transition-state theory on r2SCAN+rVV10 run on single In atom adsorbed on bare Ge(100) in the p(2×2) asymmetric-dimer reconstruction (remark: this method missed its lab check on barriers; may depend on the cell and k-mesh; the prefactor is assumed, and may be tenfold off) finished: rate constant k_hop(25 °C) per path, easiest direction = 1.4e+09 s⁻¹, rate constant k_hop(100 °C) per path, easiest direction = 6.4e+09 s⁻¹, rate constant k_hop(250 °C) per path, easiest direction = 3.5e+10 s⁻¹, rate constant k_hop(400 °C) per path, easiest direction = 8.9e+10 s⁻¹
transition-state theory on RPBE with r2SCAN+rVV10's prefactor run on a single Ti adatom on W(110) under 3% of biaxial tension (remark: not checked against measurements) finished: rate constant k_hop(25 °C) per path, easiest direction = 13000 s⁻¹, rate constant k_hop(100 °C) per path, easiest direction = 610000 s⁻¹, rate constant k_hop(250 °C) per path, easiest direction = 5e+07 s⁻¹, rate constant k_hop(400 °C) per path, easiest direction = 5.8e+08 s⁻¹
transition-state theory on PBEsol with r2SCAN+rVV10's prefactor run on single lead adatom supported on monolayer SnS2 in the 1T phase (remark: the same calculation in r2SCAN+rVV10 missed its lab check on barriers) finished: rate constant k_hop(25 °C) per path, easiest direction = 1.1e+07 s⁻¹, rate constant k_hop(100 °C) per path, easiest direction = 1.3e+08 s⁻¹, rate constant k_hop(250 °C) per path, easiest direction = 2.3e+09 s⁻¹, rate constant k_hop(400 °C) per path, easiest direction = 1.1e+10 s⁻¹
transition-state theory on PBEsol with r2SCAN+rVV10's prefactor run on Pt monomer on Mo(211) (remark: the same calculation in r2SCAN+rVV10 missed its lab check on barriers) finished: rate constant k_hop(25 °C) per path, easiest direction = 250000 s⁻¹, rate constant k_hop(100 °C) per path, easiest direction = 5.6e+06 s⁻¹, rate constant k_hop(250 °C) per path, easiest direction = 1.9e+08 s⁻¹, rate constant k_hop(400 °C) per path, easiest direction = 1.4e+09 s⁻¹
transition-state theory on r2SCAN+rVV10 run on a single Co adatom on two layers of pseudomorphic Mo on Ta(110) (remark: not checked against measurements; the added element's arrangement is assumed) finished: rate constant k_hop(25 °C) per path, easiest direction = 160000 s⁻¹, rate constant k_hop(100 °C) per path, easiest direction = 4.2e+06 s⁻¹, rate constant k_hop(250 °C) per path, easiest direction = 1.8e+08 s⁻¹, rate constant k_hop(400 °C) per path, easiest direction = 1.5e+09 s⁻¹
transition-state theory on r2SCAN+rVV10 run on a single Ni adatom on graphene under 1.5% of biaxial tension (remark: this method missed its lab check on barriers) finished: rate constant k_hop(25 °C) per path, easiest direction = 3.8e+07 s⁻¹, rate constant k_hop(100 °C) per path, easiest direction = 3.9e+08 s⁻¹, rate constant k_hop(250 °C) per path, easiest direction = 5.5e+09 s⁻¹, rate constant k_hop(400 °C) per path, easiest direction = 2.4e+10 s⁻¹
transition-state theory on PBEsol run on a single Rh adatom on Pd(111) (remark: the same calculation in r2SCAN+rVV10 missed its lab check on barriers; only a scale, as the barrier is under 3 kT) finished: rate constant k_hop(250 °C) per path, easiest direction = 2.6e+11 s⁻¹, rate constant k_hop(400 °C) per path, easiest direction = 4.2e+11 s⁻¹
transition-state theory on r2SCAN+rVV10 run on isolated Pt adatom on Al(111) under 3% biaxial compressive strain (remark: not checked against measurements) finished: rate constant k_hop(25 °C) per path, easiest direction = 2.8e+10 s⁻¹, rate constant k_hop(100 °C) per path, easiest direction = 6.8e+10 s⁻¹
transition-state theory on RPBE with rev-vdW-DF2's prefactor run on Cl/RuO2(110) (single adatom, bare surface) (remark: the same calculation in r2SCAN+rVV10 missed its lab check on barriers; the slab's magnetism may be an artefact) finished: rate constant k_hop(25 °C) per path, easiest direction = 820 s⁻¹, rate constant k_hop(100 °C) per path, easiest direction = 67000 s⁻¹, rate constant k_hop(250 °C) per path, easiest direction = 1e+07 s⁻¹, rate constant k_hop(400 °C) per path, easiest direction = 1.6e+08 s⁻¹
transition-state theory on RPBE with r2SCAN+rVV10's prefactor run on Cr monomer on Nb(110) (remark: the same calculation in r2SCAN+rVV10 missed its lab check on barriers) finished: rate constant k_hop(25 °C) per path, easiest direction = 3.4e+08 s⁻¹, rate constant k_hop(100 °C) per path, easiest direction = 1.9e+09 s⁻¹, rate constant k_hop(250 °C) per path, easiest direction = 1.3e+10 s⁻¹, rate constant k_hop(400 °C) per path, easiest direction = 3.9e+10 s⁻¹
transition-state theory on rev-vdW-DF2 run on isolated Mg adatom on clean β-Mo2N(001) (remark: the same calculation in r2SCAN+rVV10 missed its lab check on barriers) finished: rate constant k_hop(25 °C) per path, easiest direction = 4.1e+06 s⁻¹, rate constant k_hop(100 °C) per path, easiest direction = 7e+07 s⁻¹, rate constant k_hop(250 °C) per path, easiest direction = 1.8e+09 s⁻¹, rate constant k_hop(400 °C) per path, easiest direction = 1.1e+10 s⁻¹
transition-state theory on HSE06//r2SCAN+rVV10 with r2SCAN+rVV10's prefactor run on single chlorine adatom supported on monolayer PtSe2 in the 1T phase (remark: the same calculation in r2SCAN+rVV10 missed its lab check on barriers) finished: rate constant k_hop(25 °C) per path, easiest direction = 82000 s⁻¹, rate constant k_hop(100 °C) per path, easiest direction = 2.6e+06 s⁻¹, rate constant k_hop(250 °C) per path, easiest direction = 1.3e+08 s⁻¹, rate constant k_hop(400 °C) per path, easiest direction = 1.2e+09 s⁻¹